Computed values

Sc2Pd2Si in C2/c / r²SCAN / stiffness matrix element C11 192 GPa / stiffness matrix element C12 107 GPa / stiffness matrix element C13 92.7 GPa / stiffness matrix element C22 159 GPa / stiffness matrix element C23 101 GPa / stiffness matrix element C33 196 GPa
Ba3AlSb2O9 in P-3m1, trigonal / r²SCAN / stiffness matrix element C11 291 GPa / stiffness matrix element C12 93.6 GPa / stiffness matrix element C13 79.2 GPa / stiffness matrix element C33 308 GPa / stiffness matrix element C44 85.4 GPa / stiffness matrix element C14 20.8 GPa
TiTa4Mn5 in P4/mmm, tetragonal / r²SCAN / stiffness matrix element C11 457 GPa / stiffness matrix element C12 127 GPa / stiffness matrix element C13 117 GPa / stiffness matrix element C33 452 GPa / stiffness matrix element C44 73.3 GPa / stiffness matrix element C66 82.5 GPa
lutetium tetraboride (LuB4) in P4/mbm, tetragonal / r²SCAN / stiffness matrix element C11 472 GPa / stiffness matrix element C12 90.8 GPa / stiffness matrix element C13 27.1 GPa / stiffness matrix element C33 455 GPa / stiffness matrix element C44 87.9 GPa / stiffness matrix element C66 120 GPa